{"formula": "isolated neutral Ru–Pb atom pair", "case": "lowest electronic state found", "xc": "scalar-relativistic r2SCAN", "highest occupied orbital energy (0.9 Å apart) [eV]": -5.04, "highest occupied orbital energy (1 Å apart) [eV]": -4.51, "highest occupied orbital energy (1.1 Å apart) [eV]": -4.87, "highest occupied orbital energy (1.2 Å apart) [eV]": -4.52, "highest occupied orbital energy (1.3 Å apart) [eV]": -4.29, "highest occupied orbital energy (1.4 Å apart) [eV]": -4.06}
{"formula": "the gas-phase dissociation CuCp(OH) → CuCp + OH", "xc": "ωB97M-V//ωB97X-D3(BJ)", "remark": "not checked against measurements; the double hybrid and the other functionals disagree", "bond dissociation energy at 0 K [eV]": 2.83}
{"formula": "AlSb", "sg": "F-43m", "case": "Zn on Al's site, with the pure elements as reservoirs", "xc": "r2SCAN+rVV10 with HSE06 band edges", "remark": "not checked against measurements", "formation energy with Fermi level in mid gap [eV]": 0.30, "most stable charge with Fermi level in mid gap [e]": -1}
{"formula": "adsorbed Si atom on the Pt termination of I4/mmm Pt₂Si(101)", "case": "ideal cut, lowest-energy termination", "xc": "DFT-r2SCAN", "remark": "not checked against measurements; this ideal face wouldn't be stable in equilibrium", "effective formation energy (against the bulk, stoichiometric crystal at 300 °C) [eV]": 1.04}
{"formula": "addition reaction OsO₄ + HCl → OsO₃(OH)Cl in the gas phase", "xc": "CCSD(T)//ωB97X-D3(BJ)", "remark": "not checked against measurements", "reaction enthalpy at 298 K [kJ/mol]": 54.5}
{"formula": "ZrSiO₄ (amorphous)", "case": "reaction Si-O + H2O → Si-OH + H-O of one molecule with one Si-O bond, mean over 3 typical bonds", "xc": "r2SCAN+rVV10", "remark": "this method missed its lab check on reaction energies; a learned potential made the glass; the search is unsure in glasses with a metal; at some sites the attacked bond doesn't fully break", "reaction energy (from the free gas and the empty glass, negative if favourable) [eV]": 0.15}
{"formula": "wurtzite AlN with Hf on 6.25% of the cation sites and compensating vacancies on 2.08% of the cation sites", "case": "(0001) film at -3% biaxial strain, one quasi-random Al44Hf3N48 cell", "xc": "DFT-r2SCAN", "remark": "the same calculation in r2SCAN+rVV10 missed its lab check", "electromechanical coupling kt² [%]": 3.1}
{"formula": "porous carbon-doped oxide (SiCOH) with a methyl-to-silicon ratio of 2:3 (Si₂₇C₁₈O₄₅H₅₄ supercell)", "case": "reaction Si-CH3 + NH3 → Si-NH2 + CH4 of one molecule with one Si-CH3 bond, at one 1.83 Å bond picked as typical, with the attacked Si bonded to 3 O and 1 C, and the leaving C to 3 H and 1 Si at angles of 110°, 110° and 112° to the bond", "xc": "transition-state theory on r2SCAN+rVV10", "remark": "not checked against measurements; the glass is a bond-switching model; no tunnelling or back reaction", "log10 of the prefactor in s⁻¹ (including the zero-point term, 900 °C)": 11.7}
{"formula": "monoclinic hafnium(IV) oxide", "sg": "P2₁/c, #14", "case": "complex of the H interstitial and the O self-interstitial (Hᵢ–Oᵢ), charge +1, at a 3-fold site of O, C1 symmetry, local vibrational mode: the 3rd highest of 4, mainly a stretch of O-O", "xc": "RPBE at r2SCAN's lattice", "remark": "its lab check passed, but had no case like this", "harmonic wavenumber [cm-1]": 848}
{"formula": "(0001) face of beta-Si₃N₄ carrying 6.0 NH₂ sites and 6.0 NH sites per nm²", "case": "gain peak (mostly the bend of NH bonded to two Si) in the infrared difference spectrum (after less before, reacting groups only, field normal to the surface, 20 cm-1 line width) of the step N-H* + MoCl5 → N-MoCl4* + HCl, 1.5 nm² cell", "xc": "r2SCAN+rVV10", "remark": "such values missed their lab check in r2SCAN+rVV10; the product may have lower forms", "harmonic wavenumber [cm-1]": 1180}
{"formula": "ordered Ga₀.₁₂₅Al₀.₈₇₅N", "sg": "Cm, #8", "case": "Pt at the Al position (Pt_Al), an ordered alloy, on the 2a site with 4 N neighbours at a mean 1.90 Å", "xc": "DFT-HSE06", "highest stable charge [e]": 2, "lowest stable charge [e]": -3}
{"formula": "diamond (carbon)", "case": "diffusion of C-site As via C vacancies, path: the lowest for long-range travel, charge -1", "xc": "DFT-PBEsol", "remark": "depends on the cell's size; a rival form or path lies close; the same calculation in r2SCAN missed its lab check", "migration volume (positive if pressure raises the barrier) [Å³]": 4.9, "slope of the migration barrier with tensile biaxial strain in the (001) plane (minimum over orientations) [meV/%]": -424, "slope of the migration barrier with tensile biaxial strain in the (001) plane (maximum over orientations) [meV/%]": 135, "slope of the migration barrier with tensile strain under uniaxial stress along [110] (minimum over orientations) [meV/%]": -270, "slope of the migration barrier with tensile strain under uniaxial stress along [110] (maximum over orientations) [meV/%]": 317}